Compound, Method, Remark, Energy per atom to add monolayer 1 from the unstrained bulk metal (negative if it wets) [eV], Energy per atom to add monolayer 2 from the unstrained bulk metal [eV], Energy per atom to add monolayer 3 from the unstrained bulk metal [eV], "Change in surface energy from the first monolayer, against the bulk metal [J/m²]", Binding energy per atom of the first monolayer against free atoms (positive if bound) [eV], Energy per atom to bury the first monolayer under the substrate's top layer [eV]
fully strained (unrelaxed in-plane) epitaxial Cu layer on Ag(100), PBEsol, the same calculation in r2SCAN+rVV10 missed its lab check on wetting, 0.53, 0.04, 0.07, 1.03, 3.55, -0.33